According to harmonic transition-state theory on RPBE//rev-vdW-DF2, Si3H8* → SiH3SiH2* + SiH3* on C54-TiSi2(111) (Si-terminated) with 1.7 C6H6/nm² preadsorbed (surface cell area 1.82 nm²) has a log10 of the reverse rate coefficient in s⁻¹ per surface site at 300 °C, for unit coverages of the reacting species of 2.5 and a log10 of the reactive sticking coefficient at 300 °C, neglecting site blocking by the layer of -17.3.
According to harmonic transition-state theory on RPBE//rev-vdW-DF2, the reaction N2O* → N2* + O* on Ir(111) precovered with 2.9 CH2CHCH2 per nm² (1.03 nm² cell) has a log10 of the reverse rate coefficient in s⁻¹ per surface site at 300 °C, for unit coverages of the reacting species of -4.5 and a log10 of the reactive sticking coefficient at 300 °C, neglecting site blocking by the layer of -6.3.
According to harmonic transition-state theory on optB88-vdW//rev-vdW-DF2, the reaction AlH(CH3)2* → Al(CH3)2* + H* on Al-terminated θ-CuAl2(001) precovered with 2.2 dmap per nm² (1.83 nm² cell, dmap: 1-dimethylamino-2-propoxide) (remark: the same calculation in rev-vdW-DF2 missed its lab check on clean surfaces' barriers; the surface itself rearranges) has a log10 of the reverse rate coefficient in s⁻¹ per surface site at 300 °C, for unit coverages of the reacting species of 9.5 and a log10 of the reactive sticking coefficient at 300 °C, neglecting site blocking by the layer of 0.0.
At the harmonic transition-state theory on RPBE//rev-vdW-DF2 level, the reaction AlH2(EtCp)* → AlH(EtCp)* + H* on Al-terminated Ni2Al3(10-11) shows a log10 of the reverse rate coefficient in s⁻¹ per surface site at 300 °C, for unit coverages of the reacting species of 4.2 and a log10 of the reactive sticking probability at 300 °C of -0.4.
According to harmonic transition-state theory on r2SCAN+rVV10//rev-vdW-DF2, the surface reaction SiF2I2(a) → SiFI2(a) + F(a) on the Si termination of HfSi(210) (unit cell axes b < c < a) (remark: the same calculation in rev-vdW-DF2 missed its lab check on barriers; it probably has a faster way to split) has a log10 of the reverse rate coefficient in s⁻¹ per surface site at 300 °C, for unit coverages of the reacting species of -3.3 and a log10 of the reactive sticking probability at 300 °C of 0.0.
According to harmonic transition-state theory on optB88-vdW//rev-vdW-DF2, the surface reaction Mo(C6H6)* + O* → Mo* + cyclo[CH(O)CHCHCHCHCH]* at the Mo(321) facet (remark: the same calculation in rev-vdW-DF2 missed its lab check on barriers; the barrier may be far too high, as the path may not begin at the reactant's lowest pose; the path's real top is probably higher; only an estimate, as no saddle converged) has a log10 of the reverse rate coefficient in s⁻¹ per surface site at 300 °C, for unit coverages of the reacting species of 7.4.
According to harmonic transition-state theory on RPBE//rev-vdW-DF2, the reaction Mo(NH2)(HI)I2* → Mo(NH2)I2* + HI* on Mo/N-terminated β-Mo2N(001) (remark: the program warned about an electronic state) has a log10 of the reverse rate coefficient in s⁻¹ per surface site at 300 °C, for unit coverages of the reacting species of 8.6.
At the harmonic transition-state theory on r2SCAN+rVV10//rev-vdW-DF2 level, the reaction RhO(Cp)* → Rh(Cp)* + O* on Rh(100) (remark: the same calculation in rev-vdW-DF2 missed its lab check on barriers; the barrier may be far too high, as the path may not begin at the reactant's lowest pose) shows a log10 of the reverse rate coefficient in s⁻¹ per surface site at 300 °C, for unit coverages of the reacting species of 7.1.
According to harmonic transition-state theory on rev-vdW-DF2, the reaction Si3H8* → SiH3SiH2* + SiH3* on Si-terminated CoSi2(111) precovered with 5.4 Co per nm² (1.12 nm² cell) (remark: this method missed its lab check on clean surfaces' barriers; the program warned about an electronic state; the path may rise further; only an estimate, as no saddle converged) has a log10 of the reverse rate coefficient in s⁻¹ per surface site at 300 °C, for unit coverages of the reacting species of -10.5 and a log10 of the reactive sticking probability at 300 °C of 0.0.
At the harmonic transition-state theory on RPBE//rev-vdW-DF2 level, the reaction SiH2I2* → SiHI2* + H* on Si-terminated MnP-type RhSi(011) (axes b < a < c) precovered with 8.8 Cl per nm² (1.58 nm² cell) (remark: no saddle, and the path may rise further) shows a log10 of the reverse rate coefficient in s⁻¹ per surface site at 300 °C, for unit coverages of the reacting species of 1.7.
According to harmonic transition-state theory on rev-vdW-DF2, SiH3CH3* → CH3* + SiH3* on iPr-amd-precovered (1.3 nm⁻²) Ni/Si-terminated NiSi(111) (1.54 nm² cell, iPr-amd: N,N'-diisopropylacetamidinate) (remark: this method missed its lab check on clean surfaces' barriers; only an estimate, as no saddle converged) has a log10 of the reverse rate coefficient in s⁻¹ per surface site at 300 °C, for unit coverages of the reacting species of -6.6 and a log10 of the reactive sticking coefficient at 300 °C, neglecting site blocking by the layer of -11.5.
According to harmonic transition-state theory on rev-vdW-DF2, the reaction Si2H6* + Br* → SiH3SiH2* + HBr* on Si-terminated NbSi2(10-12) precovered with 6.5 Br per nm² (1.53 nm² cell) (remark: this method missed its lab check on clean surfaces' barriers; the surface itself rearranges; the layer rearranges into a higher form than its reference, and a lower one may exist; an adsorbed state may be short-lived; the barrier may be too high, as the path starts above the reactants' lowest state) has a log10 of the reverse rate coefficient in s⁻¹ per surface site at 300 °C, for unit coverages of the reacting species of -3.2.
According to harmonic transition-state theory on r2SCAN+rVV10//rev-vdW-DF2, the reaction Ta(Cp)* → Ta* + (Cp)* on Si-terminated TaSi2(10-12) precovered with 15.7 Si per nm² (surface cell area 1.53 nm²) (remark: the same calculation in rev-vdW-DF2 missed its lab check on clean surfaces' barriers; the surface itself rearranges; the layer rearranges into a lower form than its reference; an adsorbed state may be short-lived; the layer has a lower arrangement that the search missed; the layer is metastable; DFT didn't follow the whole path) has a log10 of the reverse rate coefficient in s⁻¹ per surface site at 300 °C, for unit coverages of the reacting species of -6.7.
According to harmonic transition-state theory on rev-vdW-DF2, the Langmuir–Hinshelwood step MoO2Br2* + Si* → MoO2Br* + SiBr* on Si-precovered (17.7 Si per nm²), Si-terminated Mo3Si(110) (surface cell area 1.35 nm²) (remark: this method missed its lab check on clean surfaces' barriers; the surface itself rearranges; the layer rearranges into a higher form than its reference, and a lower one may exist; the search may have missed a lower arrangement of the layer; a lower path, on which other bonds change too, may exist) has a log10 of the reverse rate coefficient in s⁻¹ per surface site at 300 °C, for unit coverages of the reacting species of 4.7.
According to harmonic transition-state theory on r2SCAN+rVV10//rev-vdW-DF2, the surface reaction Ru(CH3C(CH2)CH3)Cl(CO)3(ads) → RuCl(CO)3(ads) + CH3C(CH2)CH3(ads) on RuAl(110) with mixed Al/Ru termination (remark: the same calculation in rev-vdW-DF2 missed its lab check on barriers; the barrier may be far too high, as the path may not begin at the reactant's lowest pose; the slab's lower magnetic state isn't used) has a log10 of the reverse rate coefficient in s⁻¹ per surface site at 300 °C, for unit coverages of the reacting species of -1.5.
According to harmonic transition-state theory on r2SCAN+rVV10//rev-vdW-DF2, the detachment of trimethylenemethane from Ru(tmm)(CO)2 to form Ru(CO)2 on Ru(0001) (reactant and both products adsorbed) (tmm: trimethylenemethane) (remark: the same calculation in rev-vdW-DF2 missed its lab check on barriers; a ligand is bound by another atom than usual; the saddle has no imaginary mode on a rigid slab) has a log10 of the reverse rate coefficient in s⁻¹ per surface site at 300 °C, for unit coverages of the reacting species of 4.5.
According to harmonic transition-state theory on r2SCAN+rVV10//rev-vdW-DF2, the surface reaction CH3OH* + F* ⟶ CH3O* + HF* on the Pt(111) slab (remark: the same calculation in rev-vdW-DF2 missed its lab check on barriers) has a log10 of the reverse rate coefficient in s⁻¹ per surface site at 300 °C, for unit coverages of the reacting species of 11.2.
According to harmonic transition-state theory on optB88-vdW//rev-vdW-DF2, the reaction Si3H8* + Br* → SiH3SiH2SiH2* + HBr* on Si-terminated tetragonal MoSi2(112) precovered with 6.5 Br per nm² (1.24 nm² cell) (remark: the same calculation in rev-vdW-DF2 missed its lab check on clean surfaces' barriers; the surface itself rearranges; the layer rearranges into a higher form than its reference, and a lower one may exist; the layer has a lower arrangement that the search missed; the barrier may be too high, as the path starts above the reactants' lowest state) has a log10 of the reverse rate coefficient in s⁻¹ per surface site at 300 °C, for unit coverages of the reacting species of -1.3.
According to harmonic transition-state theory on RPBE//rev-vdW-DF2, the reaction SiH2I2* → SiHI2* + H* on Si-terminated IrSi(011) (axes b < a < c) precovered with 5.1 F per nm² (1.57 nm² cell) (remark: the saddle is mainly another motion than the bond's breaking) has a log10 of the reverse rate coefficient in s⁻¹ per surface site at 300 °C, for unit coverages of the reacting species of 0.7.
According to harmonic transition-state theory on r2SCAN+rVV10//rev-vdW-DF2, the reaction Si2H6* → 2 SiH3* on Si-terminated tetragonal WSi2(112) precovered with 14.5 Si per nm² (1.24 nm² cell) (remark: the same calculation in rev-vdW-DF2 missed its lab check on clean surfaces' barriers; the surface itself rearranges; the layer rearranges into a lower form than its reference; the search may have missed a lower arrangement of the layer) has a log10 of the reverse rate coefficient in s⁻¹ per surface site at 300 °C, for unit coverages of the reacting species of -12.1.
At the harmonic transition-state theory on r2SCAN+rVV10//rev-vdW-DF2 level, Zn(C2H5)2_ads + WCl6_ads → Zn(C2H5)2Cl_ads + WCl5_ads over W(110) (remark: the same calculation in rev-vdW-DF2 missed its lab check on barriers; a bond is so stretched that an adsorbate may be little more than its pieces; only an estimate, as no saddle converged) shows a log10 of the reverse rate coefficient in s⁻¹ per surface site at 300 °C, for unit coverages of the reacting species of -13.1.
At the harmonic transition-state theory on optB88-vdW//rev-vdW-DF2 level, the reaction Ta(CH3)2(NH2)Cl2* → Ta(CH3)(NH2)Cl2* + CH3* on N-terminated ε-TaN(10-11) (remark: the same calculation in rev-vdW-DF2 missed its lab check on barriers) shows a log10 of the reverse rate coefficient in s⁻¹ per surface site at 300 °C, for unit coverages of the reacting species of 2.9.
According to harmonic transition-state theory on r2SCAN+rVV10//rev-vdW-DF2, the reaction CCHCHCHCC* → CCHCHCHC* + C* on Si-terminated TiSi(210) (axes b < c < a) (remark: the same calculation in rev-vdW-DF2 missed its lab check on barriers; the surface itself rearranges) has a log10 of the reverse rate coefficient in s⁻¹ per surface site at 300 °C, for unit coverages of the reacting species of 8.3.
At the harmonic transition-state theory on rev-vdW-DF2 level, the reaction Ni(dmap)2* → Ni(dmap)* + dmap* on Al-terminated NiAl(100) (dmap: 1-dimethylamino-2-propoxide) (remark: this method missed its lab check on barriers) shows a log10 of the reverse rate coefficient in s⁻¹ per surface site at 300 °C, for unit coverages of the reacting species of 4.4 and a log10 of the reactive sticking probability at 300 °C of 0.0.